{"formula": "EuLi4P3", "sg": "P4/mmm", "xc": "SevenNet-0 (machine-learned potential)", "volume [Å³ per atom]": 17}
{"formula": "trigonal CdHgZn4O6", "sg": "No. 156", "xc": "LDA", "volume [Å³ per atom]": 13}